First-principles data

When Sc2AsTe (P63/mmc) is calculated with WC, the density of states within about 0.2 eV of the Fermi level is 0.527 states/eV per atom.
We ran DFT-PBEsol on ordered In0.6Ga0.4As (C2, monoclinic) (at the lattice parameters of In3Ga2P5) and found that its hole mass (harmonic mean over directions) is 0.104 m_e.